formula; space group; functional; result
monoclinic GaInZn11; C2/m, #12; DFT-r2SCAN; "bare conduction-electron plasma energy E_p 7.41 eV; smallest principal value of unscreened ħω_p 6.44 eV; first (lowest) plasmon energy 11.75 eV; plasmonic figure of merit −ε′/ε″ at 633 nm 1.4; solar energy absorption of an opaque layer 14 %; luminous transmittance of a 10 nm thick film 11 %"
orthorhombic Au3Ca2; Immm, #71; DFT-r2SCAN; "bare conduction-electron plasma energy E_p 5.18 eV; smallest principal value of unscreened ħω_p 4.59 eV; first (lowest) plasmon energy 8.18 eV; plasmonic figure of merit −ε′/ε″ at 633 nm 0.94; solar energy absorption of an opaque layer 36 %; luminous transmittance of a 10 nm thick film 46 %"
Pd2PtAg; R-3m; DFT-r2SCAN; "bare conduction-electron plasma energy E_p 6.26 eV; smallest principal value of unscreened ħω_p 5.21 eV; plasmonic figure of merit −ε′/ε″ at 633 nm 0.71; solar energy absorption of an opaque layer 28 %; luminous transmittance of a 10 nm thick film 24 %; energy width ΔE of the hyperbolic window 0.00 eV"
orthorhombic CuV2Zn; Pmma, #51; DFT-r2SCAN; "bare conduction-electron plasma energy E_p 5.21 eV; smallest principal value of unscreened ħω_p 4.23 eV; first (lowest) plasmon energy 15.27 eV; plasmonic figure of merit −ε′/ε″ at 633 nm 0.03; solar energy absorption of an opaque layer 37 %; luminous transmittance of a 10 nm thick film 21 %"